formula; symmetry; system; theory; remark; result
A15 triniobium aluminide; Pm-3n; -0.5% uniaxial strain along [001]; HISS; -; "electronic DOS in a window of about ±0.2 eV centered on the Fermi energy 0.848 states/eV per atom; ΔE vs. the undeformed cell -1.642 meV/atom; stress along the uniaxial loading direction (positive for tension) 2.887 GPa"
RuPd3Pt2Si3; Amm2; -; DFT-PBEsol; -; "electronic DOS in a window of about ±0.2 eV centered on the Fermi energy 0.513 states/eV per atom; arithmetic mean of the Voigt and Reuss shear moduli 57.79 GPa; VRH Young's modulus 159.2 GPa; Poisson's ratio ν_H in the Hill approximation 0.378; longitudinal wave velocity of the polycrystalline aggregate 5.004 km s⁻¹; polycrystalline shear wave velocity 2.220 km s⁻¹"
TaTiNb4Ge4; P4/m; +2.25% biaxial strain in the (110) plane; DFT-PBEsol; -; "electronic DOS in a window of about ±0.2 eV centered on the Fermi energy 0.567 states/eV per atom; ΔE vs. the undeformed cell 16.50 meV/atom; mean biaxial stress (tension positive) 7.137 GPa"
EuIrPb; P4/nmm; at 4 GPa; PBEsol+SOC; -; "electronic DOS in a window of about ±0.2 eV centered on the Fermi energy 2.074 states/eV per atom; largest atomic spin magnetic moment 6.421 μ_B; max. abs. orbital moment on a single atom 0.502 μ_B"
TaW2; Cmmm; -; DFT-PBEsol; -; electronic DOS in a window of about ±0.2 eV centered on the Fermi energy 0.425 states/eV per atom
chromium phosphide; Cmcm; -; r2SCAN-L; -; "electronic DOS in a window of about ±0.2 eV centered on the Fermi energy 0.926 states/eV per atom; average band velocity magnitude at E_F 2.420 10⁵ m/s"
Pd4Cd3Ag2; Immm; -; DFT (LDA); -; electronic DOS in a window of about ±0.2 eV centered on the Fermi energy 0.324 states/eV per atom
Ir2Ni; P-3m1; -; HSE12s; -; "electronic DOS in a window of about ±0.2 eV centered on the Fermi energy 0.670 states/eV per atom; average band velocity magnitude at E_F 6.564 10⁵ m/s"
LuIrAl; P-62m; -; r2SCAN+SOC; -; electronic DOS in a window of about ±0.2 eV centered on the Fermi energy 0.583 states/eV per atom
Mg3Pd4Cd2; P-3m1; -; HSEsol; -; electronic DOS in a window of about ±0.2 eV centered on the Fermi energy 0.280 states/eV per atom
L12 TiCo3; -; +0.75% uniaxial strain along [111]; DFT-r2SCAN; doubtful; "electronic DOS in a window of about ±0.2 eV centered on the Fermi energy 0.836 states/eV per atom; average band velocity magnitude at E_F 2.786 10⁵ m/s; spin polarisation of the electronic states near the Fermi level -92.25 %; largest atomic spin magnetic moment 1.281 μ_B; ΔE vs. the undeformed cell 0.575 meV/atom; stress along the uniaxial loading direction (positive for tension) 2.507 GPa"
CdRhCo2C; P4/mmm; -; DFT-PBEsol; -; "electronic DOS in a window of about ±0.2 eV centered on the Fermi energy 0.787 states/eV per atom; spin polarisation of the electronic states near the Fermi level -64.07 %; largest atomic spin magnetic moment 0.534 μ_B; magnetocrystalline anisotropy energy (positive for an easy axis) -0.035 meV/atom; magnetocrystalline anisotropy energy density (positive for an easy axis) -0.484 MJ/m³; orbital moment m_orb of the most strongly magnetic element 0.002 μ_B"
NbRu3; I4/mmm; -3.6% uniaxial strain along [001], other dimensions held; DFT-r2SCAN; -; "electronic DOS in a window of about ±0.2 eV centered on the Fermi energy 1.000 states/eV per atom; average band velocity magnitude at E_F 4.713 10⁵ m/s; ΔE vs. the undeformed cell 26.90 meV/atom; stress along the uniaxial loading direction (positive for tension) -16.09 GPa"
IrCo4NiGa2; R-3m; -; DFT-PBEsol; -; "electronic DOS in a window of about ±0.2 eV centered on the Fermi energy 1.097 states/eV per atom; spin polarisation of the electronic states near the Fermi level -58.18 %; largest atomic spin magnetic moment 1.313 μ_B"
Co2NiAl3; P3m1; -; DFT (LDA); -; "electronic DOS in a window of about ±0.2 eV centered on the Fermi energy 0.857 states/eV per atom; spin polarisation of the electronic states near the Fermi level -42.79 %; largest atomic spin magnetic moment 1.704 μ_B; magnetocrystalline anisotropy energy (positive for an easy axis) 0.030 meV/atom; magnetocrystalline anisotropy energy density (positive for an easy axis) 0.372 MJ/m³; orbital moment m_orb of the most strongly magnetic element 0.096 μ_B"
Pd4Sn2BiSb; I-4m2; on the lattice of Au4Sn2BiSb; DFT-PBEsol; -; electronic DOS in a window of about ±0.2 eV centered on the Fermi energy 0.544 states/eV per atom